DFT results

| Crystal | System | Theory | Remark | Result |
|---|---|---|---|---|
| AlN (aluminum nitride) | complex of a substitutional Ga impurity at the Al site and a substitutional S impurity at the N site, charge -1, atom: Ga with 3 N at 2.06 to 2.08 Å, 1 S at 2.44 Å and 2 Al at 2.44 to 2.45 Å, part of the defect | r2SCAN ΔSCF | such values missed their lab check, which had only other elements | Ga 2p core-level binding energy shift relative to substitutional Ga on the Al site in charge state 0 -1.73 eV; Ga 2p BE shift due to initial-state effects, relative to the Ga-on-Al defect at q = 0 -1.29 eV; final-state component of the Ga 2p CLS (vs. Ga_Al with q = 0) -0.44 eV |
| a-InZnO (In:Zn = 5:1) | O atom (bonded to 4 In; 3.88 Å from the defect) at interstitial H (charge +1; as a hydroxyl; nearest metals Zn at 2.5 Å, In at 2.6 Å, In at 2.6 Å, In at 3.0 Å and Zn at 3.2 Å) | r2SCAN | such values missed their lab check; a learned potential made the glass | C_Q (e²qQ/h) of ¹⁷O 3.40 MHz; ηQ 0.33 |